DFT results

Calculations on the reaction O-H* + AlEt3 → O-AlEt2* + C2H6 (first ligand exchange) on hydroxylated hexagonal La2O3(0001) (10.0 OH nm⁻²) (1.20 nm² simulation cell) with HSE06-D3(BJ)//r2SCAN+rVV10 (remark: r2SCAN+rVV10 missed its lab check on barriers) yield a ΔE‡ (from the adsorbed state) of 0.59 eV, a relative energy of the transition state (zero = separated reactants) of -2.06 eV and a reverse barrier from the adsorbed products of 1.87 eV.
Calculations on the ligand transfer F* + SOCl2 → Cl* + SOFCl, which hands Cl to a top Al atom (originally bonded to 5 F) on five-coordinate site of α-AlF3(01-12) (in-plane supercell area: 1.92 nm2) with HSE06-D3(BJ)//r2SCAN+rVV10 (remark: r2SCAN+rVV10 missed its lab check on barriers; a higher saddle may lie on the way; a lower path may exist; the barrier may be largely the molecule's release from another site) yield a barrier height measured from the adsorbed state of 1.75 eV, an apparent activation barrier relative to the separated reactants of 0.29 eV and a reverse barrier from the adsorbed products of 0.20 eV.
With rev-vdW-DF2//r2SCAN+rVV10, we obtain for the etch step *GaF2 + *O + HF(g) + H2O(g) → *GaF2-F + *O-H + H2O(g) (HF splitting its H-F bond over GaF2 and O, with H2O as the proton's relay) on fluorinated β-Ga2O3(010) slab with a terminal F density of 2.9 nm⁻² and a bridging F density of 8.7 nm⁻² (at a site with one Ga that starts bonded to F at 1.75, F at 1.99, O at 1.87, O at 1.87 and O at 2.05 Å, 1.37 nm² cell) (remark: not checked against measurements; a barrierless path may exist; a higher saddle may lie on the way; the surface is metastable, as it has a lower form) a barrier height ΔE‡ above the adsorbed pre-reaction complex of 1.24 eV, a transition state energy E_TS referenced to the free reactants of -1.14 eV and a maximum energy increase from any state to any later state along the reaction path, counting desorption of 1.99 eV.
Calculations on the reaction OH* + N2H4 → NHNH2* + H2O (surface group's replacement) on hydroxylated rutile-SnO2(110) carrying 4.7 terminal OH nm⁻² and 4.7 bridging OH nm⁻² (1.29 nm² simulation cell) with HSE06-D3(BJ)//r2SCAN+rVV10 (remark: not checked against measurements; a spin crossing wasn't calculated; charge probably enters the slab's conduction band, so it's sensitive to the k-mesh and method; its electronic state is in doubt; sensitive to the slab's thickness) yield a ΔE‡ (from the adsorbed state) of 1.34 eV, a relative energy of the transition state (zero = separated reactants) of 0.65 eV and a reverse barrier from the adsorbed products of 0.91 eV.